First-principles data

r²SCAN+rVV10 predicts that Cs3RbNa2Bi2 [P3m1] has a V/N of 45.6 A^3/atom.
r²SCAN predicts that rhombohedral NiFeTi2Sb2 [R3m, no. 160] has a Sb 5s orbital occupancy per atom of 1.5, an occupied Sb 5s band center relative to the valence band maximum of -10.10 eV, a Sb 5p orbital occupancy per atom of 3.8 and an occupied Sb 5p band center relative to the valence band maximum of -3.59 eV.